1. VCoB3 (Cmcm): r2SCAN E$_{f}$ -0.60 eV/atom
2. Ge$_{2}$Sb$_{2}$Se$_{5}$ (P$\bar{3}$m1, No. 164): optB86b-vdW E$_{f}$ -0.24 eV/atom
3. Be$_{2}$Ir$_{3}$Si (P$\bar{3}$m1, No. 164): r2SCAN E$_{f}$ -0.76 eV/atom
4. Zn2P2Se6 (C2/m): r2SCAN+rVV10 E$_{f}$ -0.38 eV/atom
5. Ga$_{2}$GeS$_{5}$ (C2, No. 5): r2SCAN E$_{f}$ -0.62 eV/atom
6. TlSbS$_{2}$ (Cm, No. 8): r2SCAN+rVV10 E$_{f}$ -0.38 eV/atom
7. RbTlAl2Te4 (I422): r2SCAN+rVV10 E$_{f}$ -0.75 eV/atom
8. Bi$_{5}$Hg$_{2}$Li$_{5}$ (I4mm, No. 107): r2SCAN+rVV10 E$_{f}$ -0.32 eV/atom
9. Ni$_{5}$LaSb$_{3}$ (Cmcm, No. 63): PBEsol E$_{f}$ -0.43 eV/atom
10. VSbO$_{5}$ (Cmcm, No. 63): r2SCAN E$_{f}$ -1.96 eV/atom
11. BiAuTi$_{6}$ (Pm$\bar{3}$, No. 200): r2SCAN E$_{f}$ -0.27 eV/atom
12. CuPdLiH$_{2}$ (R3m, No. 160): r2SCAN E$_{f}$ -0.13 eV/atom
13. BaInGe5 (Cmc21): r2SCAN+rVV10 E$_{f}$ -0.25 eV/atom
14. AlLiH$_{4}$ (P2$_{1}$/c, No. 14): r2SCAN+rVV10 E$_{f}$ -0.24 eV/atom; vs experimental value: AlLiH4 (monoclinic, P21/c): formation enthalpy -117 kJ/mol, or -0.202 eV/atom (298.15 K)
15. SnLiSb$_{2}$ (R$\bar{3}$m, No. 166): r2SCAN E$_{f}$ -0.07 eV/atom
16. HgLi$_{4}$P$_{2}$ (Immm, No. 71): r2SCAN+rVV10 E$_{f}$ -0.51 eV/atom
17. RbTaO$_{4}$H$_{2}$ (Pmn2$_{1}$, No. 31): r2SCAN E$_{f}$ -2.17 eV/atom
18. CoTaB$_{2}$ (Pnma, No. 62): r2SCAN E$_{f}$ -0.61 eV/atom
19. Zn$_{5}$N$_{2}$Te$_{2}$ (C2, No. 5): r2SCAN E$_{f}$ -0.20 eV/atom
20. PdBr$_{2}$ (C2/c, No. 15): r2SCAN+rVV10 E$_{f}$ -0.38 eV/atom; vs experimental value: PdBr2 (monoclinic, P21/c): formation enthalpy -107 kJ/mol
21. CeP$_{5}$ (P2$_{1}$/m, No. 11): r2SCAN E$_{f}$ -0.65 eV/atom
22. NbP$_{5}$O$_{15}$ (C2, No. 5): r2SCAN E$_{f}$ -2.27 eV/atom
23. KSbBr2Cl2 (P2/c): r2SCAN+rVV10 E$_{f}$ -1.31 eV/atom
24. BaNb2O6 (P-3c1): r2SCAN E$_{f}$ -3.11 eV/atom
25. MgZr6CdAl2 (Cmmm): r2SCAN E$_{f}$ -0.26 eV/atom
26. Na2SbAsSe4 (P-1): r2SCAN+rVV10 E$_{f}$ -0.68 eV/atom
27. OsMnAs (P$\bar{6}$2m, No. 189): r2SCAN E$_{f}$ -0.09 eV/atom
28. Pt$_{2}$Sr$_{2}$Li (Immm, No. 71): r2SCAN E$_{f}$ -0.78 eV/atom
29. Mo$_{7}$La$_{7}$O$_{30}$ (R$\bar{3}$, No. 148): r2SCAN+U E$_{f}$ -2.84 eV/atom
30. CsScS3 (P21/c): r2SCAN E$_{f}$ -1.56 eV/atom
31. Ru$_{3}$ThB$_{2}$ (P6/mmm, No. 191): r2SCAN E$_{f}$ -0.55 eV/atom
32. Cd$_{3}$O$_{5}$H$_{4}$ (P$\bar{3}$m1, No. 164): r2SCAN+rVV10 E$_{f}$ -1.19 eV/atom